Calculated properties

1. tetragonal La$_2$HfO$_4$Cl$_2$ (I4/mmm, #139): hybrid DFT (HSE06) formation energy from the elements -3.29 eV/atom
2. orthorhombic CsRbNa$_2$H$_4$ (Cmc2$_1$, #36): DFT (r2SCAN) formation energy from the elements -0.23 eV/atom
3. N3S4Br (P21/m): an optimally tuned hybrid with spin-orbit coupling calculated band gap 3.37 eV
4. Cu3Au-type Pt$_3$Zn: DFT (r2SCAN) theoretical density 18.29 g/cm³, formation energy with respect to competing phases -14 meV/atom, cohesive energy (E$_{coh}$) 4.99 eV/atom, N(E$_F$) 0.91 per eV per atom